Computed values

compound & symmetry & system & method & remark & residual resistivity [μΩ cm] & residual resistivity per defect concentration [μΩ cm per % of sites] \\
\hline
tungsten disilicide (WSi$_2$) & I4/mmm & randomly distributed O interstitials, 12.2 defects per 100 lattice sites, static lattice, directionally averaged & LDA + Kubo-Greenwood on PBEsol geometries & not checked against measurements; the true value may be far higher, owing to localization; the host has few or slow carriers, so it may be off severalfold & 676 & 56 \\